Computed values

formula  case  method  ⁶⁷Zn electric quadrupole coupling e²qQ/h [MHz]  atomic spin population (Voronoi partitioning) [electrons]
wurtzite zinc(II) oxide  Na–Cu complex (Na_Zn–Cu_Zn), charge -1, spin 1/2, about Cs symmetry, nucleus: Zn with 4 O at 1.95 to 1.98 Å, 3.25 Å from the atom with the most spin, mean of 2 alike  DD-PBE0 on HSE06 geometries  2.52  -0.001